According to r2SCAN, CaMg5Sn6 [Immm] has a spectral position of the reflectivity minimum of 450 nm and a reflectivity at the dip of 66 %.
According to r2SCAN, ordered ScGa1.5Al0.5 [Fmmm] has a spectral position of the reflectivity minimum of 560 nm and a reflectivity at the dip of 50 %.
According to r2SCAN, Au3Ca4Si [Pmm2] has a spectral position of the reflectivity minimum of 460 nm and a reflectivity at the dip of 35 %.
At the r2SCAN level, Ru3V2 [I4/mmm] shows a spectral position of the reflectivity minimum of 740 nm and a reflectivity at the dip of 63 %.
At the r2SCAN level, Fe6CoRu [R-3m] shows a spectral position of the reflectivity minimum of 430 nm and a reflectivity at the dip of 51 %.
At the r2SCAN level, skutterudite-type nickel triphosphide shows a spectral position of the reflectivity minimum of 740 nm and a reflectivity at the dip of 40 %.
According to r²SCAN+rVV10, Ti2ZrSe6 [C2/m] has a spectral position of the reflectivity minimum of 490 nm and a reflectivity at the dip of 24 %.
At the r2SCAN level, Y2CuB2 [Cmmm] shows a spectral position of the reflectivity minimum of 580 nm and a reflectivity at the dip of 33 %.
At the r2SCAN level, Sn6Fe6Mg [P6/mmm] shows a spectral position of the reflectivity minimum of 420 nm and a reflectivity at the dip of 50 %.
At the r2SCAN level, Ga3AgCa2 [Fmmm] shows a spectral position of the reflectivity minimum of 430 nm and a reflectivity at the dip of 44 %.
According to r2SCAN, NbFeAl2 [P4/mmm] has a spectral position of the reflectivity minimum of 520 nm and a reflectivity at the dip of 46 %.
According to r2SCAN, CuLaCa2Sr [P4/mmm] has a spectral position of the reflectivity minimum of 420 nm and a reflectivity at the dip of 43 %.